First-principles data

compound & symmetry & method & atomic volume [Å³/atom] \\
\hline
tetragonal In4Au3PdLa2 & P-4m2, No. 115 & r2SCAN meta-GGA & 23.9 \\
monoclinic AlFeCuO4 & P21, No. 4 & r2SCAN+U & 9.9 \\
tetragonal IrRh9Mn2 & P4/mmm, No. 123 & r2SCAN meta-GGA & 13.8 \\
tetragonal Bi3Pd12V & P4/mmm, No. 123 & r2SCAN meta-GGA & 16.6 \\
tetragonal AuNa5O2Se & P4/mmm, No. 123 & r2SCAN meta-GGA & 19.9 \\
Ba8PdGa2 & C2/m & r2SCAN meta-GGA & 42.7 \\
trigonal GaKPH & P3m1, No. 156 & r2SCAN meta-GGA & 19.9 \\
trigonal Pt2MgSc2Y & P-3m1, No. 164 & r2SCAN meta-GGA & 20.4 \\
cubic GaCrV6 & Pm-3, No. 200 & r2SCAN meta-GGA & 13.2 \\
Y2Pt3Al4Ge & P-4m2 & r2SCAN meta-GGA & 18.5 \\
rhombohedral RhLi3O3 & R-3, No. 148 & r2SCAN meta-GGA & 8.9 \\
monoclinic VAuI6 & C2/m, No. 12 & r2SCAN+U+rVV10 & 35.4 \\